DFT results

compound, case, functional, remark, φBn at the interface where P points from the electrode into the film [eV], conduction-band offset from the electrode Fermi level (P toward the interface) [eV], p-type Schottky barrier with polarisation pointing away from the interface [eV], φBp at the interface where P points from the film into the electrode [eV]
a shorted capacitor of polar (Pca21) Hf0.5Zr0.5O2 (111) between Ru(0001) electrodes, "6 cation planes thick, ordered alloy, hcp Ru strained to fit the film, abrupt single-domain model, polarization counted from cubic fluorite, with Sn in place of all the outermost cations at its top interface, polarized toward the top interface", r2SCAN+rVV10, the same calculation in HSE06 missed its lab check, 1.84, 2.13, 2.78, 2.49
"shorted Hf₀.₅Zr₀.₅O₂ FeCAP (Pca21 phase, (001) orientation) with RuAl(110) on both sides", "8 cation planes thick, ordered alloy, CsCl-type RuAl strained to fit the film, abrupt single-domain model, polarization counted from cubic fluorite, with 1 O added for each outermost cation at its top interface, polarized toward the top interface", HSE06 band edges on the r2SCAN+rVV10 line-up, this method missed its lab check, 2.04, 1.95, 3.73, 3.82